First-principles data

Al/Ni-terminated NiAl(110) with adsorbed Al(C2H5)3 / detailed balance with unit sticking on rev-vdW-DF2 (remark: this method missed its lab check on binding energies) / log10 of the desorption rate constant in s⁻¹ (200 °C): 6.4 / log10 of the desorption rate constant in s⁻¹ (300 °C): 8.5 / log10 of the desorption rate constant in s⁻¹ (400 °C): 9.9
CH3OH* → CH3O* + H* on the Si-terminated (10-11) surface of hexagonal MoSi2 / harmonic transition-state theory on RPBE//rev-vdW-DF2 / log10 of the forward rate constant in s⁻¹ (200 °C): 9.7 / log10 of the forward rate constant in s⁻¹ (300 °C): 10.3 / log10 of the forward rate constant in s⁻¹ (400 °C): 10.7 / log10 of the backward rate constant in s⁻¹ (300 °C, per site at unit coverages): 1.6 / log10 of the reaction probability per collision from the gas (300 °C): -6.3
ZrCl4 adsorbed on bare cubic TaN(100), distorted, coverage 0.65 per nm², intact / RPA@PBEsol//r2SCAN+rVV10 (remark: not checked against measurements; the thin slab distorts; the surface is metastable, as it has a lower form) / adsorption energy (negative if bound): -4.31 eV
Sc6Pb5 (#72), r2SCAN structure, axes c < a < b / HSE06 / ballistic conductance per area (across the (111) plane): 0.170 ×10¹⁵ S/m²
ZrNbP (Pnma), r2SCAN structure, axes b < a < c / PBEsol / product ρλ of resistivity and mean free path (constant mean free path, along a): 16.7 ×10⁻¹⁶ Ω m² / product ρλ of resistivity and mean free path (constant mean free path, along b): 21.0 ×10⁻¹⁶ Ω m² / product ρλ of resistivity and mean free path (constant mean free path, along c): 17.4 ×10⁻¹⁶ Ω m² / product ρλ of resistivity and mean free path (constant mean free path, from the conductivity's mean over directions): 18.2 ×10⁻¹⁶ Ω m²
the gas-phase dissociative ionization e⁻ + CuF(OH) → CuF⁺ + OH + 2 e⁻ / r2SCAN-D4//ωB97X-D3(BJ) (remark: not checked against measurements) / thermochemical threshold energy at 0 K: 13.59 eV
amorphous SiO2 with 4.1×10¹⁴ OH/cm², reaction OH* + benzotriazole → C6H4N3* + H2O, 1.45 nm² cell, gas at 10 Pa / transition-state theory on r2SCAN+rVV10 (remark: this method missed its lab check on sticking probabilities; one patch of a glass that a learned potential made; the slab has a lower form) / log10 of the net rate per site in s⁻¹, ignoring competing reactions (150 °C): -2.5 / log10 of the net rate per site in s⁻¹, ignoring competing reactions (250 °C): -1.1 / log10 of the net rate per site in s⁻¹, ignoring competing reactions (350 °C): -1.2 / log10 of the net rate per site in s⁻¹, ignoring competing reactions (450 °C): -1.3
interstitial Cu atom in a-SiOₓ (x = 1.75), mean over cells' lowest sites / PBEsol on r2SCAN geometries (remark: not checked against measurements; the glass is a bond-switching model) / transition level above valence band (+1/0): 2.63 eV / transition level above valence band (0/-1): 2.69 eV
gas-phase dissociative electron attachment e⁻ + SiF2(NEt2) → SiF2⁻ + NEt2 / CCSD(T)//ωB97X-D3(BJ) (remark: not checked against measurements) / thermochemical threshold energy at 0 K: 1.78 eV
gas-phase dissociative ionization e⁻ + BBr3(thf) → BBr2(thf)⁺ + Br + 2 e⁻, thf: tetrahydrofuran / B2GP-PLYP-D3(BJ)//ωB97X-D3(BJ) (remark: not checked against measurements) / thermochemical threshold energy at 0 K: 9.02 eV
initially clean Al(100) after adsorption of 9.4 O atoms per nm², 1.27 nm² cell / r2SCAN+rVV10 (remark: a rebuilt layer, which a real surface needn't reach) / number of broken back bonds in the cell: 34
fragmentation of surface-bound SiH2N(C(CH3)(NCH(CH3)2))(CH(CH3)2) into the adsorbates N,N'-diisopropylacetamidinate and SiH2 on the nickel/silicon-terminated (111) face of NiSi, iPr-amd: N,N'-diisopropylacetamidinate / r2SCAN+rVV10//rev-vdW-DF2 (remark: not checked against measurements) / reaction energy (each species adsorbed separately): -0.53 eV